DFT results

Within LDA, Ge2Sc2Se5 in P-3m1 is found to have an orientationally averaged effective hole mass (harmonic average) of 0.757 m_e.
AlIn2Sb3 in Imm2 was studied in PBE (remark: doubtful: the gap is so narrow that the bands may be inverted), where its orientationally averaged effective hole mass (harmonic average) equals 0.052 m_e.
Within PBE, Sn2SiGeO8 in Immm is found to have an orientationally averaged effective hole mass (harmonic average) of 1.421 m_e, a G_Hill of 108.0 GPa, a Young's modulus E in the Hill approximation of 275.4 GPa, a Poisson's ratio νH in the Hill approximation of 0.274 and a longitudinal sound velocity vl (polycrystalline) of 7.583 km s⁻¹.
LuScTaNbO8 in P2 (+3% biaxial strain in the (010) plane) was studied in PBE, where its orientationally averaged effective hole mass (harmonic average) equals 2.076 m_e, its E(ε) − E(0) equals 20.63 meV/atom and its mean in-plane normal stress in the tension-positive convention equals 8.836 GPa.
Within PBE, CuF4Li2 in P21/c (remark: doubtful) is found to have an orientationally averaged effective hole mass (harmonic average) of 5.422 m_e.
Ca2O6PbZr in P4/mmm was studied in PBE, where its orientationally averaged effective hole mass (harmonic average) equals 0.779 m_e.
Within PBE, As4Cu6Hg3S12 in R3 (+1% uniaxial strain parallel to [0001]) (remark: doubtful: the gap is so narrow that the bands may be inverted) is found to have an orientationally averaged effective hole mass (harmonic average) of 0.205 m_e.
CaO6SrTi2 in P4mm was studied in revPBE, where its orientationally averaged effective hole mass (harmonic average) equals 1.398 m_e.
Within PBE, CdLaMoO6Tl in F-43m is found to have an orientationally averaged effective hole mass (harmonic average) of 1.257 m_e.
B2 BrCs was studied in optB88-vdW (remark: doubtful), where its orientationally averaged effective hole mass (harmonic average) equals 1.261 m_e.
Ba2BiO6Ta in Pmm2 was studied in rVV10, where its orientationally averaged effective hole mass (harmonic average) equals 1.122 m_e.
CoMgO2 in P3m1 was studied in PBE (remark: not the ground state; doubtful: the gap is so narrow that the bands may be inverted), where its orientationally averaged effective hole mass (harmonic average) equals 0.954 m_e.
C3GeO8 in C2 (+4.5% equibiaxial strain in (001), other strain components zero) was studied in LDA, where its orientationally averaged effective hole mass (harmonic average) equals 2.110 m_e.
Within r2SCAN+rVV10, Al2As4BGa in P-42m is found to have an orientationally averaged effective hole mass (harmonic average) of 0.209 m_e.
PbGeSi2O8 in C2 was studied in PBE (remark: doubtful), where its orientationally averaged effective hole mass (harmonic average) equals 4.342 m_e.
N4Sn3 in I-43d was studied in TPSS, where its orientationally averaged effective hole mass (harmonic average) equals 0.836 m_e.